{"compound": "Mo2S3Se", "system": "sheet", "method": "r²SCAN+SOC", "ionization energy [eV]": 5.90}
{"compound": "Cd2 O4 Pb1", "space_group": "Fd-3m", "method": "PBE+D3(BJ)", "remark": "doubtful: it includes the strain energy of another functional's geometry", "formation energy [eV/atom]": -0.95}